Computed values

La3Zn2Al, (110) thin film, with a thickness of about 13 Å
functional: optB88-vdW
density of states within about 0.2 eV of the Fermi level: 0.861 states/eV per atom